| formula | case | method | carbon–hydrogen bond length [Å] | minimum C–C bond length [Å] | longest C–C bond length [Å] |
|---|---|---|---|---|---|
| gaseous cyclohexene | C atom (bonded to H and 2 C; one of 2 alike), isolated molecule | r2SCAN+rVV10 | 1.09 | 1.33 | 1.50 |